Calculated properties

Crystal; Case; Theory; Remark; Result
Si(111) whose top-layer Si atoms each carry one H; etch step (*Si)3SiF + HF(g) + HF(g) → (*Si)2SiF2 + *SiH + HF(g) (HF breaking the Si-Si back bond, with a second HF as the proton's relay), 1.15 nm² slab cell; transition-state theory on ωB97M-V//r²SCAN+rVV10 with a CCSD(T) cluster correction; r2SCAN+rVV10 missed its lab check on barriers; "log10 of the rate constant of crossing the barrier in s⁻¹ (from the adsorbed state, 25 °C) -23.5; log10 of the rate constant of crossing the barrier in s⁻¹ (from the adsorbed state, 250 °C) -8.0; log10 of the rate constant of crossing the barrier in s⁻¹ (from the adsorbed state, 600 °C) 0.2"
clean (101̄0) facet of wurtzite-structure ZnO; ligand transfer O* + NbF5 → O-NbF4* + F*, which hands F to a top Zn atom (originally bonded to 3 O), 1.34 nm² slab cell; transition-state theory on r²SCAN+rVV10; "not checked against measurements; a higher saddle may lie on the way"; "log10 of the rate constant of crossing the barrier in s⁻¹ (from the adsorbed state, 150 °C) 6.3; log10 of the rate constant of crossing the barrier in s⁻¹ (from the adsorbed state, 250 °C) 7.6; log10 of the rate constant of crossing the barrier in s⁻¹ (from the adsorbed state, 350 °C) 8.5"
β-phase Si₃N₄(0001) with surface group densities of 6.0 nm⁻² (NH₂) and 6.0 nm⁻² (NH); "reaction N-AlMeCl* + NH3 → N-AlCl(NH2)* + CH4 (co-reactant's ligand exchange; following N-H* + AlMe2Cl → N-AlMeCl* + CH4; the grafted Al is bonded to one N and two NH2 of the surface), in-plane supercell area 1.50 nm²"; transition-state theory on r²SCAN+rVV10; this method missed its lab check on barriers; "log10 of the rate constant of crossing the barrier in s⁻¹ (from the adsorbed state, 300 °C) 1.2; log10 of the rate constant of crossing the barrier in s⁻¹ (from the adsorbed state, 400 °C) 2.9"
β-phase ZrF₄(100); ligand transfer F* + AlH(CH3)2 → H* + AlF(CH3)2, which hands H to a top Zr atom (originally bonded to 6 F), 1.54 nm² slab cell; transition-state theory on r²SCAN+rVV10; "this method missed its lab check on barriers; a higher saddle may lie on the way; a lower path may exist; the products lie above the transition state"; "log10 of the rate constant of crossing the barrier in s⁻¹ (from the adsorbed state, 150 °C) 5.5; log10 of the rate constant of crossing the barrier in s⁻¹ (from the adsorbed state, 250 °C) 6.8; log10 of the rate constant of crossing the barrier in s⁻¹ (from the adsorbed state, 350 °C) 7.7"
alpha-cristobalite SiO₂ (101) surface, single silanol coverage 4.9 /nm²; reaction O-H* + Hf(MeCp)2Me(OMe) → O-Hf(MeCp)Me(OMe)* + MeCpH (first ligand exchange), in-plane supercell area 1.63 nm²; transition-state theory on rev-vdW-DF2//r²SCAN+rVV10; r2SCAN+rVV10 missed its lab check on barriers; "log10 of the rate constant of crossing the barrier in s⁻¹ (from the adsorbed state, 100 °C) -3.1; log10 of the rate constant of crossing the barrier in s⁻¹ (from the adsorbed state, 200 °C) 0.2; log10 of the rate constant of crossing the barrier in s⁻¹ (from the adsorbed state, 300 °C) 2.4; log10 of the rate constant of crossing the barrier in s⁻¹ (from the adsorbed state, 400 °C) 3.9"
Re(0001) with 1.0×10¹⁴ F/cm² on its terrace; etch step *ReF2 + *F → ReF3(g) (the Re is an adatom, and takes F from the terrace), 1.05 nm² slab cell; transition-state theory on RPBE//r²SCAN+rVV10; "not checked against measurements; the products lie above the transition state"; "log10 of the rate constant of crossing the barrier in s⁻¹ (25 °C) 6.2; log10 of the rate constant of crossing the barrier in s⁻¹ (250 °C) 9.2; log10 of the rate constant of crossing the barrier in s⁻¹ (600 °C) 10.7"
otherwise uncovered silicon (001) surface with 2×1 periodicity; reaction Cl* + H* → HCl(g) (recombinative desorption) at the two atoms of one dimer (Ge-Cl and Ge-H), in-plane supercell area 2.36 nm²; transition-state theory on HSE06-D3(BJ)//r²SCAN+rVV10; "r2SCAN+rVV10 missed its lab check on barriers; the products lie above the transition state"; "log10 of the rate constant of crossing the barrier in s⁻¹ (400 °C) 1.1; log10 of the rate constant of crossing the barrier in s⁻¹ (600 °C) 3.9; log10 of the rate constant of crossing the barrier in s⁻¹ (800 °C) 5.6; log10 of the rate constant of crossing the barrier in s⁻¹ (1000 °C) 6.8"
clean Ga-adatom GaN(0001̄)-(2×2) surface; "reaction GaCl3(g) → GaCl2* + Cl* (dissociative adsorption; GaCl2 goes to the N rest atom and Cl to the Ga adatom) at an adatom and the nearest rest atom (bare Ga and bare N), in-plane supercell area 1.05 nm²"; transition-state theory on ωB97M-V//r²SCAN+rVV10; r2SCAN+rVV10 missed its lab check on barriers; "log10 of the rate constant of crossing the barrier in s⁻¹ (from the adsorbed state, 700 °C) 11.1; log10 of the rate constant of crossing the barrier in s⁻¹ (from the adsorbed state, 900 °C) 11.4; log10 of the rate constant of crossing the barrier in s⁻¹ (from the adsorbed state, 1100 °C) 11.7"